{"formula": "Re5Ga", "sg": "Cmmm", "xc": "r²SCAN", "longest distance from Re to its first shell of neighbours [Å]": 2.825}
{"formula": "Ba2ReH7", "sg": "Cm", "case": "(001)-plane biaxial strain: -1.6%", "xc": "r²SCAN", "longest distance from Re to its first shell of neighbours [Å]": 1.787, "strain normal to the (001) plane [%]": 1.230}